DFT results

Formula  Space group  System  Functional  Remark  Result
In2Al4P3Sb3  P3m1  -  LDA  -  calculated energy of the lowest unoccupied state relative to the highest occupied state 0.030 eV
triclinic Cr2Ag2O7  P-1  lead on the silver site (PbAg) (5-fold site), 1/8 substitution  DD-r2SCANH  -  calculated energy of the lowest unoccupied state relative to the highest occupied state 1.912 eV; net spin magnetic moment per cell 1 μB; max. atomic spin moment m_s 0.871 μB
monoclinic AlGa2NP2  Cm  neutral phosphorus vacancy (VP) (site 3 of 4), 36-site supercell  SG4  -  calculated energy of the lowest unoccupied state relative to the highest occupied state 0.000 eV
orthorhombic SnPb6S7  Immm  -  AM05  -  calculated energy of the lowest unoccupied state relative to the highest occupied state 0.060 eV
stannite Cu$_2$CdSnS$_4$  No. 121  Er at the Sn position, 1 out of 4  r2SCAN  -  calculated energy of the lowest unoccupied state relative to the highest occupied state 0.000 eV
Zn4HfSnO8  P2/m  N substituting for O (next to 2 Sn and 2 Zn), 1 in 16  RS-DDH  -  calculated energy of the lowest unoccupied state relative to the highest occupied state 2.189 eV; net spin magnetic moment per cell 1 μB; max. atomic spin moment m_s 0.515 μB
trigonal ordered In0.75Al0.25As0.5Sb0.5  P3m1  tellurium on the antimony site (TeSb) (site 2 of 2), 1/8 substitution  HSE06  -  calculated energy of the lowest unoccupied state relative to the highest occupied state 0.000 eV
orthorhombic CuCoCa2N2  Pmmm  -  optPBE-vdW  -  calculated energy of the lowest unoccupied state relative to the highest occupied state 0.070 eV
hexagonal ordered Hg0.5Zn0.5Te  P6_3mc  -  LDA  -  calculated energy of the lowest unoccupied state relative to the highest occupied state 0.000 eV
monoclinic ordered Hg0.4Zn0.6Se  Cm  neutral zinc-on-mercury antisite defect (ZnHg) (site 2 of 2), 30-site supercell  PBEsol  -  calculated energy of the lowest unoccupied state relative to the highest occupied state 0.000 eV
orthorhombic NbCa3N3  Cmcm  oxygen on the nitrogen site (ON) (6-fold site), 1/12 substitution  AM05  -  calculated energy of the lowest unoccupied state relative to the highest occupied state 0.000 eV
monoclinic AuCrSe4  P2/m  -  r2SCAN  -  calculated energy of the lowest unoccupied state relative to the highest occupied state 0.174 eV
monoclinic Sn4PbMgSe6  P2/m  neutral selenium vacancy (VSe) (site 3 of 4), 24-site supercell  WC  -  calculated energy of the lowest unoccupied state relative to the highest occupied state 0.029 eV
trigonal AcBeGeH  P3m1  neutral germanium-on-beryllium antisite defect (GeBe), 36-site supercell  mBJ  -  calculated energy of the lowest unoccupied state relative to the highest occupied state 0.000 eV
orthorhombic Al2Ru  Fddd  platinum on the aluminum site (PtAl), 1/16 substitution  r2SCAN  -  calculated energy of the lowest unoccupied state relative to the highest occupied state 0.000 eV
monoclinic ordered Cd0.8Hg0.2S0.6Te0.4  Cm  -  PBEsol  -  calculated energy of the lowest unoccupied state relative to the highest occupied state 0.108 eV
trigonal MgO  P3m1  chlorine on the oxygen site (ClO) (site 4 of 6), 1/24 substitution  HSE06  -  calculated energy of the lowest unoccupied state relative to the highest occupied state 0.000 eV
SnSb2Te4  No. 166  Re substituting for Sn, 1 in every 4 substituted  PBEsol  -  calculated energy of the lowest unoccupied state relative to the highest occupied state 0.000 eV
tetragonal GaHg2AgTe4  I-42m  phosphorus on the tellurium site (PTe), 1/16 substitution  WC  -  calculated energy of the lowest unoccupied state relative to the highest occupied state 0.000 eV
tetragonal perovskite HfSrO3  -  molybdenum on the strontium site (MoSr), 1/8 substitution  PBEsol  doubtful: the cell's symmetry or starting geometry may have kept it from a lower structure  calculated energy of the lowest unoccupied state relative to the highest occupied state 0.000 eV
chalcopyrite ZnGeAs2  I-42d  silicon on the arsenic site (SiAs), 1/16 substitution  PBEsol  -  calculated energy of the lowest unoccupied state relative to the highest occupied state 0.000 eV
Ca3SiO  Pm-3m  -  PBEsol  -  calculated energy of the lowest unoccupied state relative to the highest occupied state 0.000 eV
orthorhombic ordered Hf0.5Ti0.5Se2  Imma  -  PBEsol  -  calculated energy of the lowest unoccupied state relative to the highest occupied state 0.000 eV
PtSe2Br2  -  neutral selenium-on-bromine antisite defect (SeBr) in a sheet, 20-site supercell  LDA  -  calculated energy of the lowest unoccupied state relative to the highest occupied state 0.000 eV
trigonal SnPb2Se2Te  P-3m1  neutral selenium vacancy (VSe), 24-site supercell  SOGGA  -  calculated energy of the lowest unoccupied state relative to the highest occupied state 0.000 eV
trigonal ordered Cd0.5Hg0.5Se  P3m1  neutral cadmium-on-mercury antisite defect (CdHg) (site 2 of 3), 36-site supercell  r2SCAN  -  calculated energy of the lowest unoccupied state relative to the highest occupied state 0.139 eV
wolframite-type MoNiO4  P2/c  bismuth on the molybdenum site (BiMo), 1/8 substitution  PBEsol  not the ground state  calculated energy of the lowest unoccupied state relative to the highest occupied state 0.000 eV
trigonal ordered In0.5Ga0.125Al0.375N  P3m1  tin on the aluminum site (SnAl) (site 3 of 3), 1/9 substitution  LDA  -  calculated energy of the lowest unoccupied state relative to the highest occupied state 0.000 eV
rhombohedral Ga7N4P3  R3m  silicon on the phosphorus site (SiP) (site 2 of 3), with 16.7% silicon  r2SCAN+D3(BJ)  -  calculated energy of the lowest unoccupied state relative to the highest occupied state 0.000 eV
orthorhombic CrCoMgS4  Imma  niobium on the chromium site (NbCr), 1/4 substitution  mTASK  -  calculated energy of the lowest unoccupied state relative to the highest occupied state 0.000 eV
triclinic ordered In0.375Ga0.625P0.25As0.75  P1  zinc on the indium site (ZnIn) (site 3 of 3), 1/6 substitution  LDA  -  calculated energy of the lowest unoccupied state relative to the highest occupied state 0.000 eV
monoclinic Sn5GeSe6  C2/m  neutral tin-on-selenium antisite defect (SnSe) (site 1 of 2), 36-site supercell  LDA  -  calculated energy of the lowest unoccupied state relative to the highest occupied state 0.000 eV